First-principles data

## RhAsS (P213)
MACE-MPA-0 (machine-learned potential) results
E_form: -0.62 eV/atom

## TaRhCu2 intermetallic (I-4m2), neutral Cu vacancy (V_Cu) (site 1 of 2), 36-site supercell
PBEsol results
density of states within about 0.4 eV of the Fermi energy: 0.517 states/eV per atom

## SrPtO3 (strontium platinum oxide) (R-3), (11-20) surface plane, 5.5 Å thick
PBEsol results
work function: 4.52 eV

## IrNiSe4 (iridium nickel selenide) (C2/m), neutral Se vacancy (V_Se) (next to 2 Ir and 1 Ni), 36-site supercell, all Δμ = 0 relative to the elemental phases
rev-vdW-DF2 results
remark: doubtful: it includes the strain energy of another functional's geometry
formation enthalpy: 1.85 eV

## TiVGe (titanium vanadium germanide) (Pnma), (1 0 0) surface plane, 13.2 Å thick
PBEsol results
theoretical bandgap energy: 0.00 eV

## Co3CuAl3 intermetallic (Cm)
PBEsol results
remark: doubtful
magnetization M: 0.34 μ_B/atom

## Li2PbS2Se (Cmc21)
HSE06 results
theoretical bandgap energy: 2.21 eV

## Rb2CuAuCl2Br4 (I4/mmm), substitutional S impurity at the Br site (S_Br), substitution level 1/12
DSH results
remark: doubtful
theoretical E_gap (HOMO-LUMO): 0.000 eV

## La2Pd3IrSn4 intermetallic (C222), substitutional Zn impurity at the Pd site (Zn_Pd) (4-fold site), substitution level 1/9
r²SCAN+rVV10 results
remark: doubtful: it includes the strain energy of another functional's geometry
energy of substitution: 0.93 eV

## MgZn2S2Se (Cm), neutral Zn vacancy (next to 2 S and 2 Se), 36-atom cell, from the pure elements
r2SCAN results
formation enthalpy: 4.42 eV

## Cd2OSe (1 0 0) (Cmc21), 7.5 Å thick
HSE06 results
remark: doubtful: it includes the strain energy of another functional's geometry
surface energy σ: 0.27 J m-2

## SrPdO3 (Cmcm)
r2SCAN results
E_form: -1.65 eV/atom

## SnSO5 (C2/c)
r²SCAN0 results
theoretical bandgap energy: 6.10 eV

## PdAu5InSb (palladium gold indium antimonide) (Amm2)
MACE-MPA-0 (machine-learned potential) results
S-wave velocity of the polycrystalline material: 0.889 km/s
Debye temperature from elastic constants: 113.0 K

## Ta3NbC2N2 (P-6m2), neutral Nb vacancy (V_Nb), 32-site supercell
PBEsol results
density of states within about 0.4 eV of the Fermi energy: 0.417 states/eV per atom

## TlMnCl3 (thallium manganese chloride) (Pnma), (0 1 0) surface plane, 7.5 Å thick
r2SCAN results
E_vac − E_CBM: 3.06 eV

## SrPtZn intermetallic (Pnma)
OFR2 results
remark: doubtful: it includes the strain energy of another functional's geometry
E_form: -0.71 eV/atom

## ScBi2AlO6 (scandium bismuth aluminum oxide) (P21/c), (0 1 0) surface plane, 8.4 Å thick
r2SCAN results
surface energy σ: 1.01 J m-2

## Ba3SiO5 (I4/mcm), Sc substituting for Ba (10-fold site), 1 in 12
r2SCAN results
M_tot per cell: 1 Bohr magnetons
maximum spin magnetic moment on a single atom: 0.074 Bohr magnetons

## BaMo6Te6 (barium molybdenum telluride) (P-6), neutral Mo vacancy (V_Mo) (site 1 of 2), 26-site supercell, all Δμ = 0 relative to the elemental phases
SevenNet-0 (machine-learned potential) results
formation enthalpy: 1.60 eV

## TaW6Mo intermetallic (Cmmm), substitutional Pb impurity at the Mo site (Pb_Mo), substitution level 1/4
BEEF-vdW results
density of states within about 0.4 eV of the Fermi energy: 0.467 states/eV per atom

## WCoPt intermetallic (Imm2), neutral antisite W on the Pt sublattice (W_Pt), 27-site supercell
PBEsol results
density of states within about 0.4 eV of the Fermi energy: 0.876 states/eV per atom

## Bi2O3 (P31c)
r2SCAN results
remark: doubtful
hole effective mass m_h* harmonically averaged over directions: 1.201 mₑ

## Cs2IrCl4IBr (I4mm)
SCAN+rVV10 results
theoretical bandgap energy: 0.00 eV